Calculated properties

a free-standing (101) film of 8 cation layers cut from polar orthorhombic (Pca21) HfO2, polar axis c, at +3% biaxial strain, with 1 × (OH⁻ added on the positive face and H⁺ added on the negative face) per 39 Å² cell | r2SCAN+rVV10 (remark: not checked against measurements) | average net cation charge from Bader analysis in cation layer 7, counted from the face with positive bound charge 2.66 e | average net cation charge from Bader analysis in cation layer 8, counted from the face with positive bound charge 2.59 e
a free-standing (110) film of 8 cation layers cut from monoclinic (P21/c) Hf0.5Zr0.5O2, Hf and Zr in alternate planes, with 1 × (O replaced by NH) on each face per 38 Å² cell | r2SCAN+rVV10 (remark: not checked against measurements; sensitive to the arrangement of H) | average Bader charge per cation in cation layer 7 from the higher-E_vac surface 2.62 e | average Bader charge per cation in cation layer 8 from the higher-E_vac surface 2.56 e
Pca2_1 ZrO₂ (101) slab in vacuum (8 cation layers), polar axis along c, 3 NH₃ adsorbed on each surface per 37 Å² cell | r2SCAN+rVV10 (remark: not checked against measurements; it may have no barrier to the lower form; only metastable) | average net cation charge from Bader analysis in cation layer 7, counted from the face with positive bound charge 2.68 e | average net cation charge from Bader analysis in cation layer 8, counted from the face with positive bound charge 2.64 e